DFT results

## cluster of 2 Sn atoms on α-cristobalite SiO₂(101) terminated by 2.4 OSi(CH3)3 and 2.4 OH groups per square nanometer, unreacted with the surface
r2SCAN+rVV10 results
remark: this method missed its lab check; may include a change of the surface itself; an atom lies within the surface
heaped or upright form energy, taken relative to the flat-lying form: -0.26 eV

## a 6-atom Pt cluster on β-Si3N4(10-10) with 4.5 NH2 and 4.5 NH per nm², unreacted with the surface
r2SCAN+rVV10 results
remark: this method missed its lab check; an atom lies within the surface; a lower flat form between the capping groups may have been missed; rests on an intact structure that is metastable against reacting with the surface; the flat form isn't level
heaped or upright form energy, taken relative to the flat-lying form: 0.51 eV

## 4-atom Re cluster on the bare TaC(100) surface, unreacted with the surface
RPBE results
remark: the same calculation in r2SCAN+rVV10 missed its lab check
heaped or upright form energy, taken relative to the flat-lying form: 2.96 eV

## 4-atom Mn cluster on the bare InP(110) surface, unreacted with the surface
rev-vdW-DF2 results
remark: the same calculation in r2SCAN+rVV10 missed its lab check; may include a change of the surface itself; an atom lies within the surface; rests on an intact structure that is metastable against reacting with the surface; its magnetic state differs between methods; the flat form isn't level
heaped or upright form energy, taken relative to the flat-lying form: -0.34 eV

## 4-atom Cu nanocluster on the Si(100)-(2×1) surface whose dimer atoms are each terminated by one H, unreacted with the surface
PBEsol results
remark: the same calculation in r2SCAN+rVV10 missed its lab check; an atom lies within the surface; rests on an intact structure that is metastable against reacting with the surface; the flat form isn't level
heaped or upright form energy, taken relative to the flat-lying form: 0.08 eV